DFT results

crystal	symmetry	system	method	remark	result
orthorhombic Ga3AlAs4	No. 38	shear strain of +6.75% between the [100] and [010] directions	revPBE+D3(BJ)	-	energy relative to the unstrained cell 8.378 meV/atom; shear stress 1.976 GPa
Cs4HfZrI12	R-3m	+1% biaxial strain in the (10-10) plane	PBEsol	-	energy relative to the unstrained cell 0.545 meV/atom; mean in-plane stress, positive in tension 0.199 GPa
orthorhombic Ge3Si5	No. 35	ε_[010] = -1.6%, uniaxial	GFN1-xTB (tight binding)	-	energy relative to the unstrained cell 2.074 meV/atom; uniaxial stress, positive in tension -1.819 GPa
orthorhombic TaNbP2	No. 44	+1% (010) biaxial strain	r2SCAN	-	energy relative to the unstrained cell 2.945 meV/atom; mean in-plane stress, positive in tension 3.243 GPa
orthorhombic Sc2In2AlN5	No. 44	shear strain of +2.25% between the [100] and [010] directions	SevenNet-0 (machine-learned potential)	-	energy relative to the unstrained cell 2.007 meV/atom; shear stress 2.461 GPa
trigonal tellurium	-	+0.8% (0001) biaxial strain	PET-MAD-S 1.6+D3(BJ) (machine-learned potential)	-	energy relative to the unstrained cell 0.319 meV/atom; mean in-plane stress, positive in tension 0.181 GPa
orthorhombic WMoO6	No. 25	ε_[001] = -0.75%, uniaxial	SevenNet-l3i5 (machine-learned potential)	-	energy relative to the unstrained cell 0.396 meV/atom; uniaxial stress, positive in tension -1.196 GPa
trigonal Cd2SSe	No. 156	+1.5% (0001) biaxial strain	PBEsol	-	energy relative to the unstrained cell 3.072 meV/atom
chromium silicon telluride (CrSiTe3)	-	nanosheet, biaxial in-plane strain ε = +1%	PET-OMat-S (machine-learned potential)	-	energy relative to the unstrained cell 1.665 meV/atom; mean in-plane stress, positive in tension 0.663 N/m
perovskite potassium nickel trifluoride	No. 221	-0.8% (001) biaxial strain	RPBE	doubtful	energy relative to the unstrained cell 0.782 meV/atom; mean in-plane stress, positive in tension -1.122 GPa
hexagonal phosphorus tribromide (PBr3)	No. 173	+1% biaxial strain parallel to (0001), zero out-of-plane strain	r2SCAN+D3(BJ)	-	energy relative to the unstrained cell 0.168 meV/atom; mean in-plane stress, positive in tension 0.141 GPa
BaSrTi2O6	Fm-3m	+1.5% biaxial strain in the (001) plane, other dimensions held	MACE-MPA-0 (machine-learned potential)	-	energy relative to the unstrained cell 6.953 meV/atom; mean in-plane stress, positive in tension 5.611 GPa